Simulation summary

| compound | case | method | remark | energy of the transition state with respect to the separated reactants (free molecule and glass) [eV] | ΔE‡ relative to the molecule's lowest minimum beside the bond [eV] |
|---|---|---|---|---|---|
| amorphous phase of GeSe<sub>2</sub> | reaction Ge-Se + NH3 → Ge-NH2 + H-Se of one molecule with one Ge-Se bond, for one representative 2.35 Å Ge–Se bond, attacked Ge coordinated by 4 Se, leaving Se by 2 Ge, Ge–Se–Ge angle 107° | r2SCAN on r2SCAN+rVV10 geometries | barely checked against measurements; a learned potential made the glass; probably about 0.2 eV too low, to judge by coupled cluster on molecules; the highest of 2 saddles | 1.42 | 1.33 |